Simulation summary

An O atom (bonded to 3 Ga at 1.85 to 1.96 Å) in amorphous In-Ga oxide (In:Ga = 1:2) (defect-free, quenched sample 8) was studied in r²SCAN (remark: such values missed their lab check; a learned potential made the glass), where its quadrupole coupling C_Q of ¹⁷O equals 5.39 MHz and its field-gradient asymmetry η equals 0.36. SiFCH<sub>3</sub> adsorbed on the Si-terminated Mo<sub>5</sub>Si<sub>3</sub>(110) surface was studied in r2SCAN+rVV10//rev-vdW-DF2 (remark: the same calculation in rev-vdW-DF2 missed its lab check), where its formation energy (against CH4(g), SiH4(g), HF(g) and H2(g)) equals -1.95 eV. Within r²SCAN, an O atom (bonded to 3 Ga; 2.20 Å from the defect) at interstitial H (charge +1; as a hydroxyl; nearest metals Ga at 2.3 Å, Ga at 2.8 Å, Ga at 2.9 Å, Zn at 2.9 Å and Ga at 3.1 Å) in amorphous Ga-Zn mixed oxide with a molar Ga-to-Zn ratio of 5:1 (remark: such values missed their lab check; a learned potential made the glass) is found to have a quadrupole coupling C_Q of ¹⁷O of -2.20 MHz and a field-gradient asymmetry η of 0.83. Migration of the Os interstitial in tantalum hemicarbide [P-3m1] was studied in r²SCAN, where its Bader charge of Os (at the transition state) equals -1.20 e, its magnetic moment of Os (at the transition state) equals 0 μB, its relaxation volume (at the transition state) equals 23.9 Å³, its shortest Os-C distance (at the transition state) equals 2.08 Å and its shortest Os-Ta distance (at the transition state) equals 2.22 Å. Within r2SCAN ΔSCF on r2SCAN+rVV10 geometries, a Cl atom (bonded to Hf, and to Ga of the surface; one of 4 alike) of intact adsorbed HfCl4 on clean (10-10) surface of GaN (areal coverage of 1.01 per square nanometer) (remark: not checked against measurements) is found to have a core-level Cl 2p3/2 binding-energy shift (relative to Cl bonded to Hf in gaseous HfCl4) of -1.95 eV, an initial-state part of the Cl 2p3/2 shift (relative to Cl bonded to Hf in gaseous HfCl4) of -0.32 eV and a final-state (screening) part of the Cl 2p3/2 shift (relative to Cl bonded to Hf in gaseous HfCl4) of -1.63 eV. Within G0W0@ωB97X-D3(BJ)//ωB97X-D3(BJ), gaseous SI (name: sulfur monoiodide) (remark: not checked against measurements) is found to have a binding energy of occupied level 7 (counted from the highest, with levels of like energy grouped) of 12.8 eV, a binding energy of occupied level 8 (counted from the highest, with levels of like energy grouped) of 13.2 eV, a binding energy of occupied level 9 (counted from the highest, with levels of like energy grouped) of 19.6 eV, a binding energy of occupied level 10 (counted from the highest, with levels of like energy grouped) of 20.4 eV and a binding energy of occupied level 11 (counted from the highest, with levels of like energy grouped) of 23.9 eV. Within TASK on r2SCAN geometries, 4H-SiC (P63mc) doped with 7.6×10²⁰ cm⁻³ Mg (1.56% of the C sublattice) (ordered neutral dopants, h site next to 4 Si, undoped-host r2SCAN lattice, site symmetry Cs, no SOC) (remark: not checked against measurements; another form is close in energy, and other methods may prefer it) is found to have a theoretical mean energy of the lowest minority-spin impurity band in the gap (above the valence band edge) of 1.64 eV, a theoretical bottom of the lowest minority-spin impurity band in the gap (above the valence band edge) of 1.48 eV, a theoretical top of the lowest minority-spin impurity band in the gap (above the valence band edge) of 1.71 eV, a filling of the lowest minority-spin impurity band in the gap of 100 %, a share on Mg of the lowest minority-spin impurity band in the gap of 1 % and a share on Mg's neighbors of the lowest minority-spin impurity band in the gap of 30 %. Within r2SCAN+rVV10, GaMe3 adsorbed on bare 4H-SiC(11-20) (associative (non-dissociative) adsorption at 0.93 nm⁻²) (remark: partly dissociated, with a bond stretched by over 18%; at best metastable, as a reacted form is lower in r2SCAN+rVV10) is found to have a shortest bond from adsorbate C to surface Si of 1.90 Å, a shortest bond from adsorbate Ga to surface C of 1.92 Å, a largest change in Ga-C bond length on adsorption of 0.505 Å and a largest change in C-H bond length on adsorption of 0.016 Å. the gas-phase dissociative ionization e⁻ + SbCl3(NHMe2) → SbCl3 + HNMe2⁺ + 2 e⁻ was studied in ωB97M-V//ωB97X-D3(BJ) (remark: not checked against measurements), where its thermochemical threshold energy at 0 K equals 8.81 eV. Within LAK on r2SCAN geometries, an O atom (neighbours Zn at 2.16 Å (which has 5 O), In at 2.27 Å (6 O), In at 2.28 Å (5 O), In at 2.28 Å (5 O), In at 2.34 Å (5 O); 2.38 Å from the defect) at an O vacancy holding one H (charge +1; as H on metal; the missing O was bonded to 3 In; nearest metals In at 2.0 Å, In at 2.3 Å, In at 2.4 Å, In at 3.1 Å and In at 3.2 Å) in amorphous In-Zn mixed oxide with a molar In-to-Zn ratio of 2:1 (remark: such values missed their lab check; a learned potential made the glass; the structure isn't a minimum in HSE06; the sign means little, as η is near 1) is found to have a quadrupole coupling C_Q of ¹⁷O of 1.69 MHz and a field-gradient asymmetry η of 0.94. Within r2SCAN+rVV10, the reaction Ca-O + HF → Ca-F + H-O of one molecule with one Ca-O bond in amorphous phase of CaMgSi<sub>2</sub>O<sub>6</sub> (typical site, 2.36 Å Ca–O bond between the attacked Ca (bonded to 6 O) and the leaving O (bonded to 1 Si, 1 Mg and 1 Ca, at 104° and 129° to the bond)) (remark: this method missed its lab check on reaction energies; a learned potential made the glass; other bonds change too; the search is unsure in glasses with a metal; the attacked bond doesn't fully break) is found to have a reaction energy (from the free gas and the empty glass, negative if favourable) of -0.25 eV. Os incorporated on the Zn sublattice in zinc oxide (charge +1, spin 3/2, about Cs symmetry, nucleus: Zn with 4 O at 1.95 to 1.97 Å, 3.53 Å from the atom with the most spin, mean of 2 alike) was studied in HSE06 (remark: the ground state is unsure; the isotropic part lacks core polarization), where its isotropic ⁶⁷Zn hyperfine coupling a equals 3.04 MHz and its axial ⁶⁷Zn hyperfine coupling b (A∥ = a + 2b) equals 0.23 MHz. The etch step (*Si)3Si• + XeF2(g) → (*Si)3SiF + XeF(g) (the dangling bond taking F from XeF2) on Si(111):H (1 H per top Si) (periodic slab with a lateral area of 1.15 nm²) was studied in r2SCAN+rVV10 (remark: this method missed its lab check on barriers; no saddle was found; other bonds change too; semilocal DFT tends to lower or remove radicals' barriers), where its overall barrier (largest rise from any state to a later one, desorption included) equals 2.74 eV. the protonolysis reaction Hf(CH<sub>3</sub>O)<sub>4</sub>(g) + CH<sub>3</sub>CH<sub>2</sub>OH(g) → Hf(CH<sub>3</sub>CH<sub>2</sub>O)(CH<sub>3</sub>O)<sub>3</sub>(g) + CH<sub>3</sub>OH(g) was studied in ωB97X-D3(BJ), where its activation entropy at 298 K and 1 bar (from separated reactants, singlet path) equals -175.0 J/(mol K) and its zero-point contribution to the activation enthalpy (from separated reactants, singlet path) equals -3.3 kJ/mol. An O atom (bonded to 2 In and 2 Ga; 3.78 Å from the defect) at an O vacancy holding two H (charge 0; as two H on metals; the missing O was bonded to 4 In; nearest metals In at 2.2 Å, In at 2.2 Å, In at 2.3 Å, In at 2.4 Å and Ga at 3.7 Å) in amorphous In-Ga mixed oxide with a molar In-to-Ga ratio of 2:1 was studied in LAK on r2SCAN geometries (remark: such values missed their lab check; a learned potential made the glass), where its quadrupole coupling C_Q of ¹⁷O equals 3.33 MHz. Within HSE06//r2SCAN+rVV10, initially bare α-MoO3(010), after replacing 1.5 O per nm² by S (1.29 nm² cell) (remark: the slab may be too thin) is found to have a highest occupied level of the slab's upper half (relative to vacuum) of -8.62 eV and a lowest unoccupied level of the slab's upper half (relative to vacuum) of -5.93 eV. gaseous Rh(cyclo[CH2CHCHCHCHCH])(EtCp) was studied in ωB97X-D3(BJ), where its dipole moment equals 0.47 D. An In atom (neighbours O at 2.03, 2.05, 2.22, 2.26, 2.27 and 2.60 Å; nearest metal Zn at 3.13 Å; 4.59 Å from the defect) at an O vacancy holding one H (charge 0; as H on metal; the missing O was bonded to 2 In and 1 Ga; nearest metals In at 1.7 Å, In at 2.1 Å, Ga at 2.9 Å, Zn at 3.0 Å and Ga at 3.1 Å) in amorphous InGaZnO4 of low density (5.53 g/cm³) was studied in LAK on r2SCAN geometries (remark: not checked against measurements; a learned potential made the glass; it may ionize in a larger cell; the isotropic part lacks core polarization; this form is never the stable one in HSE06), where its isotropic ¹¹⁵In hyperfine coupling equals 67.0 MHz, its principal ¹¹⁵In hyperfine value (smallest in size) equals 66.1 MHz, its principal ¹¹⁵In hyperfine value (middle in size) equals 66.6 MHz and its principal ¹¹⁵In hyperfine value (largest in size) equals 68.3 MHz. the reactant complex of the gas-phase addition WO2Cl2 + SiH3N(CH3)2 → WO(N(CH3)2)(SiH3O)Cl2 (singlet state) was studied in PBE0-D3(BJ)//ωB97X-D3(BJ) (remark: not checked against measurements), where its enthalpy at 298 K relative to the separated reactants equals -69.6 kJ/mol. Within HSE06, a defect pair of Ca incorporated on the Hf sublattice and an O vacancy in monoclinic hafnium oxide [P2<sub>1</sub>/c] (charge -1, spin 1/2, on the O site with 3 Hf at a mean 2.08 Å, about C1 symmetry, nucleus: O with 3 Hf at 2.09 to 2.22 Å and 1 Ca at 2.33 Å, 4.52 Å from the atom with the most spin) is found to have an isotropic ¹⁷O hyperfine coupling a of -6.92 MHz, an axial ¹⁷O hyperfine coupling b (A∥ = a + 2b) of -2.94 MHz, a quadrupole coupling eQVzz/h of ¹⁷O of 2.10 MHz, a field-gradient asymmetry η of 0.07, a net spin on the atom (in its Voronoi cell) of 0.037 electrons and a net s spin on the atom (in its PAW sphere) of 0.001 electrons. Cu incorporated on the B sublattice in boron nitride [F-43m] (charge -1, spin 1/2, about Cs symmetry, nucleus: B with 4 N at 1.51 to 1.59 Å, 2.58 Å from the atom with the most spin, mean of 2 alike, the higher in isotropic coupling's size of 2 such) was studied in HSE06 (remark: in a test radical the isotropic part was over 25% off the all-electron value), where its isotropic ¹¹B hyperfine coupling a equals -3.43 MHz and its axial ¹¹B hyperfine coupling b (A∥ = a + 2b) equals 1.02 MHz. A defect pair of Ge incorporated on the La sublattice and Ge incorporated on the La sublattice in hexagonal lanthanum oxide [P-3m1] (charge -1, spin 1/2, about C1 symmetry, nucleus: O with 1 Ge at 1.78 Å and 2 La at 2.42 to 2.59 Å, 1.78 Å from the atom with the most spin) was studied in HSE06 (remark: this charge is never the stable one), where its principal ¹⁷O hyperfine value (smallest in size) equals -24.8 MHz, its principal ¹⁷O hyperfine value (middle in size) equals -25.1 MHz, its principal ¹⁷O hyperfine value (largest in size) equals -80.0 MHz and its core-polarization part of the isotropic ¹⁷O hyperfine coupling equals 14.7 MHz. Within PBE0-D3(BJ)//ωB97X-D3(BJ), the product complex of the gas-phase ligand exchange Mo((CH3)3CN)2Cl2 + AlH3 → MoH((CH3)3CN)2Cl + AlH2Cl (singlet state) (remark: not checked against measurements) is found to have an enthalpy at 298 K relative to the separated reactants of -185.5 kJ/mol. Within HSE06, Ag incorporated on the Al sublattice in ordered Ga<sub>0.875</sub>Al<sub>0.125</sub>As [F-43m] (chemically ordered alloy) (remark: may be too deep) is found to have an emission width at 300 K (electron capture at charge -1) of 0.17 eV. Within ωB97M-V//ωB97X-D3(BJ), the gas-phase dissociation Ti(CH2Ph)Cl3⁻ → TiCl3⁻ + CH2Ph (remark: not checked against measurements) is found to have a dissociation energy at 0 K of 2.13 eV. H interstitial defect in the vicinity of the orthorhombic HfO<sub>2</sub>(100)/a-SiO<sub>2</sub> interface (4.0 Å deep on the o-HfO<sub>2</sub> side of interface 2, +1 charge state bonded to 1 O, -2 charge state bonded to 3 Hf) was studied in HSE06 (remark: one site in one model; the H stays a proton, with its electrons on the stack's own atoms; this method missed its lab check), where its effective correlation energy U (charge 0) equals -2.87 eV. An O atom (bonded to 1 In, 1 Ga and 2 Zn; 2.90 Å from the defect) at interstitial H (charge -1; as a hydroxyl; nearest metals Zn at 2.4 Å, Zn at 2.4 Å, Zn at 2.4 Å, Ga at 2.6 Å and In at 2.7 Å) in amorphous In-Ga-Zn-O (In:Ga:Zn = 5:1:6) was studied in LAK on r2SCAN geometries (remark: such values missed their lab check; a learned potential made the glass; it may ionize in a larger cell; metals trap two of the electrons, and in HSE06 such forms are almost never as stable as charge +1; includes a lasting rearrangement of the glass), where its quadrupole coupling C_Q of ¹⁷O equals 2.49 MHz. An N atom (in C4H12NSi; bonded to 2 C and Si) of the adsorbed product of the step SiH2(NEt2)2 → SiH2(NEt2)* + NEt2* on unpassivated germanium (100) in the p(2×2) tilted-dimer structure (areal coverage of 0.78 per square nanometer) was studied in r2SCAN on r2SCAN+rVV10 geometries (remark: the product may have lower forms), where its Bader charge of N (ground state) equals -1.56 e, its Bader charge of N (with the core hole, counting its charge) equals -1.34 e and its adsorbate's gain of Bader electrons with the core hole (which overstates the charge transfer) equals 0.39. Within HSE06 on r2SCAN geometries, a Zn atom (bonded to 4 O; 3.81 Å from the defect) at an O vacancy (charge +2; the missing O was bonded to 2 Ga and 1 Zn; nearest metals Zn at 1.5 Å, Ga at 2.1 Å, Ga at 2.9 Å, Zn at 3.1 Å and Ga at 3.3 Å) in amorphous Ga-Zn mixed oxide with a molar Ga-to-Zn ratio of 1:1 (remark: such values missed their lab check; a learned potential made the glass; includes a lasting rearrangement of the glass) is found to have a quadrupole coupling C_Q of ⁶⁷Zn of 31.0 MHz. A defect pair of S incorporated on the O sublattice and interstitial Cu in quartz (silica) [P3<sub>2</sub>21] (charge 0, spin 1/2, about C1 symmetry, nucleus: S with 2 Si at 2.04 to 2.42 Å and 1 Cu at 2.22 Å, part of the defect, 2.22 Å from the atom with the most spin) was studied in PBEsol on HSE06 geometries (remark: this charge is never the stable one; the isotropic part lacks core polarization), where its isotropic ³³S hyperfine coupling a equals 69.4 MHz and its axial ³³S hyperfine coupling b (A∥ = a + 2b) equals 22.9 MHz. Within RPBE//r2SCAN+rVV10, the reaction OH(surface) + HCl(g) → Cl(surface) + H2O(g) on hydroxylated α-Al2O3(1-102), with 4.1 terminal OH and 4.1 bridging OH per nm², after replacing 8.2 OH per nm² by Cl (1.22 nm² cell) (remark: not checked against measurements; a rebuilt layer, which a real surface needn't reach; the starting surface has a lower form) is found to have a mean reaction energy (from zero up to this coverage) of 0.18 eV and a mean reaction energy (from 5.8 per nm² up to this coverage) of 0.53 eV. the reaction Cu(hfac)(cod)* → Cu(cyclo[CH2CH2CHCHCH2CHCHCH])(hfac)* + H* on Al-terminated θ-CuAl2(001) precovered with 13.7 H per nm² (1.83 nm² cell, cod: 1,5-cyclooctadiene, hfac: hexafluoroacetylacetonate) was studied in RPBE//rev-vdW-DF2 (remark: the surface itself rearranges; the layer rearranges into a higher form than its reference, and a lower one may exist; may include a further rebuilding of the surface; it binds differently on the clean surface), where its energy of the transition state less that on the clean surface, both relative to the gas equals 1.28 eV.